Calculations on AgBiBr4 (space group P2/c) with r2SCAN+rVV10 yield a density of 5.69 g/cm3, a decomposition energy (negative if stable) of 13 meV atom⁻¹ and an atomization energy per atom of 2.61 eV/atom. Calculations on In₂SnTe (space group No. 122) with r²SCAN yield a density of 5.41 g/cm3, a decomposition energy (negative if stable) of 3 meV atom⁻¹ and an atomization energy per atom of 2.82 eV/atom. With r²SCAN, we obtain for Lu₃Ir₃Ga₈ (space group No. 71) a density of 11.30 g/cm3, a decomposition energy (negative if stable) of 73 meV atom⁻¹, an atomization energy per atom of 4.77 eV/atom and a N(E_F) of 0.41 per eV per atom. Calculations on Ti₂GeSi₃ (space group No. 59) with revTPSS yield a density of 4.88 g/cm3 and a N(E_F) of 0.25 per eV per atom.